Calculated properties

Crystal	Space group	Theory	Remark	Result
MnRh2Cu6	C2/m	SevenNet-0 (machine-learned potential)	without LO-TO splitting	top zone-centre optical mode 217 cm^-1
KZn4P3	R-3m	MACE-MPA-0 (machine-learned potential)	-	B_0 45 GPa